First-principles data

formula; method; r(Sn–Cl) of the reacting bond in the first reactant [Å]; BO_Mayer(Sn–Cl) of the reacting bond in reactant 1; Hirshfeld atomic charge on tin in reactant 1 [e]; length of the reacting H–O bond in the second reactant [Å]; Mayer's bond order for the reacting hydrogen-oxygen bond in the second-listed reactant
reaction of SnCl₂ with H₂O₂ to form Sn(OOH)Cl and HCl in the gas phase; ωB97X-D3(BJ); 2.35; 1.01; 0.49; 0.97; 0.98